Task: estimate the RPBE result for grain-boundary diffusion of Ta in the Σ9 (114)[1-10] symmetric tilt boundary of bcc Mo (remark: the same calculation in r2SCAN missed its lab check).
Answer: energy change on segregation from the lowest-energy site in bulk Mo (negative if energetically favourable) -0.39 eV

Task: estimate the GGA-PBEsol result for N diffusion along the coincidence interface of Mo(110) with Ti-terminated TiN(111) (matched at 14:13 surface cells, rotated by 0.8°, TiN strained by 0.2% and -2.7%) (remark: the same calculation in r2SCAN missed its lab check; an idealized interface).
Answer: energy change on segregation from the lowest-energy site in bulk Mo (negative if energetically favourable) -2.74 eV